DFT results

SrYAl₄ (F4̄3m, No. 216), +1% biaxial strain parallel to (110) | r2SCAN meta-GGA (remark: without LO-TO splitting) | highest phonon wavenumber at q = 0 (without LO–TO splitting) 337 cm⁻¹
SnZn₃TeSe₃ (Pm, No. 6) | GGA-PBEsol (remark: without LO-TO splitting) | highest phonon wavenumber at q = 0 (without LO–TO splitting) 221 cm⁻¹
NaLi2Sb (Fm-3m) | GGA-PBEsol (remark: without LO-TO splitting) | highest phonon wavenumber at q = 0 (without LO–TO splitting) 302 cm⁻¹
InGa5P3Sb3 (P3m1), at 3 GPa | GGA-PBEsol (remark: without LO-TO splitting) | highest phonon wavenumber at q = 0 (without LO–TO splitting) 367 cm⁻¹
C (R-3m), +1.2% uniaxial strain along [0001] | rVV10 (remark: doubtful: the k-mesh, or the interpolation on it, may be too coarse; without LO-TO splitting) | highest phonon wavenumber at q = 0 (without LO–TO splitting) 1551 cm⁻¹ [experimental value: unstrained C (diamond, Fd-3m): highest zone-centre phonon 1331 cm⁻¹ (Raman)]
Li₃CeBi₂ (P3̄m1, No. 164), (101̄0)-plane biaxial strain: +1.5%, cell clamped out of plane | PET-OMat-S (machine-learned potential) (remark: without LO-TO splitting) | highest phonon wavenumber at q = 0 (without LO–TO splitting) 339 cm⁻¹
Rh₂IrSb (I4/mmm, No. 139) | GGA-PBEsol (remark: without LO-TO splitting) | highest phonon wavenumber at q = 0 (without LO–TO splitting) 206 cm⁻¹
TaW₂Ru₂ (I4/mmm, No. 139) | MACE-MPA-0 (machine-learned potential) (remark: without LO-TO splitting) | highest phonon wavenumber at q = 0 (without LO–TO splitting) 171 cm⁻¹
CaH₂CdO₂Cl₂ (P3m1, No. 156) | r2SCAN meta-GGA (remark: without LO-TO splitting) | highest phonon wavenumber at q = 0 (without LO–TO splitting) 3755 cm⁻¹
GaAl3N3P (Cm) | PET-MAD-S 1.6 (machine-learned potential) (remark: without LO-TO splitting) | highest phonon wavenumber at q = 0 (without LO–TO splitting) 675 cm⁻¹
Cu₂ZnSnSe₃Te (Cm, No. 8) | PET-MAD-S 1.6 (machine-learned potential) (remark: without LO-TO splitting) | highest phonon wavenumber at q = 0 (without LO–TO splitting) 211 cm⁻¹
CaPdAg₄ (F4̄3m, No. 216), -1% biaxial strain parallel to (111) | r2SCAN meta-GGA (remark: without LO-TO splitting) | highest phonon wavenumber at q = 0 (without LO–TO splitting) 263 cm⁻¹
NaBaSeF (P4/nmm, No. 129) | r2SCAN meta-GGA (remark: without LO-TO splitting) | highest phonon wavenumber at q = 0 (without LO–TO splitting) 289 cm⁻¹
Ga₂AlB₂P₅ (Cm, No. 8) | GGA-PBEsol (remark: without LO-TO splitting) | highest phonon wavenumber at q = 0 (without LO–TO splitting) 686 cm⁻¹
MgCoGe (P4/nmm, No. 129), (001)-plane biaxial strain: +1.5%, cell clamped out of plane | PET-OMAD-S (machine-learned potential) (remark: without LO-TO splitting) | highest phonon wavenumber at q = 0 (without LO–TO splitting) 280 cm⁻¹
La₃ZnIn₂ (P4/mmm, No. 123), (001)-plane biaxial strain: +2.25%, cell clamped out of plane | HSE06 hybrid DFT (remark: without LO-TO splitting) | highest phonon wavenumber at q = 0 (without LO–TO splitting) 107 cm⁻¹
BaSrS₂O₈ (R3̄, No. 148) | r2SCAN meta-GGA (remark: without LO-TO splitting) | highest phonon wavenumber at q = 0 (without LO–TO splitting) 1168 cm⁻¹
Cs3K2AgSb2 (R-3m), -4.5% biaxial strain in the (0001) plane | r2SCAN meta-GGA (remark: without LO-TO splitting) | highest phonon wavenumber at q = 0 (without LO–TO splitting) 173 cm⁻¹
WZnAl₂ (I4̄m2, No. 119), at 5 GPa | HISS (remark: without LO-TO splitting) | highest phonon wavenumber at q = 0 (without LO–TO splitting) 387 cm⁻¹
K3Sc3Se2STe3 (Cm), +0.8% uniaxial strain along [100] | r2SCAN meta-GGA (remark: without LO-TO splitting) | highest phonon wavenumber at q = 0 (without LO–TO splitting) 271 cm⁻¹
Nb₂CrMn (Fm3̄m, No. 225), +2% axial strain in the [001] direction | HSE06 hybrid DFT (remark: without LO-TO splitting) | highest phonon wavenumber at q = 0 (without LO–TO splitting) 280 cm⁻¹
TlGaSSe (P6₃mc, No. 186), (0001)-plane biaxial strain: +3.6%, cell clamped out of plane | rVV10 (remark: without LO-TO splitting) | highest phonon wavenumber at q = 0 (without LO–TO splitting) 233 cm⁻¹
yttrium orthoaluminate (YAlO₃) (P2₁/m, No. 11) | DFT-LDA (remark: without LO-TO splitting) | highest phonon wavenumber at q = 0 (without LO–TO splitting) 792 cm⁻¹
AlAgZn (P6̄m2, No. 187), same cell size and shape as MgAgZn | PET-MAD-S 1.6 (machine-learned potential) (remark: without LO-TO splitting) | highest phonon wavenumber at q = 0 (without LO–TO splitting) 177 cm⁻¹
Rh₂Sn₃Si (Fmm2, No. 42) | r2SCAN meta-GGA (remark: without LO-TO splitting) | highest phonon wavenumber at q = 0 (without LO–TO splitting) 247 cm⁻¹
Cd4Zn2Se2Te3S (P1) | GGA-PBEsol (remark: without LO-TO splitting) | highest phonon wavenumber at q = 0 (without LO–TO splitting) 283 cm⁻¹
quaternary Heusler MnCoNiSn (F-43m), +0.5% biaxial strain in the (001) plane | GGA-PBEsol (remark: without LO-TO splitting) | highest phonon wavenumber at q = 0 (without LO–TO splitting) 237 cm⁻¹
W₂B₃ (Imm2, No. 44) | SevenNet-l3i5 (machine-learned potential) (remark: without LO-TO splitting) | highest phonon wavenumber at q = 0 (without LO–TO splitting) 710 cm⁻¹
MoN₂F₄ (P1̄, No. 2), +0.8% axial strain in the [100] direction | rVV10 (remark: without LO-TO splitting) | highest phonon wavenumber at q = 0 (without LO–TO splitting) 2320 cm⁻¹
MgZrTa (Cmme, No. 67) | GGA-PBEsol (remark: without LO-TO splitting) | highest phonon wavenumber at q = 0 (without LO–TO splitting) 243 cm⁻¹
BaVF6 (R-3m) | revPBE0 (remark: without LO-TO splitting) | highest phonon wavenumber at q = 0 (without LO–TO splitting) 622 cm⁻¹
SiGeN₂O (P1, No. 1), -0.75% biaxial strain parallel to (001) | r2SCAN meta-GGA (remark: without LO-TO splitting) | highest phonon wavenumber at q = 0 (without LO–TO splitting) 967 cm⁻¹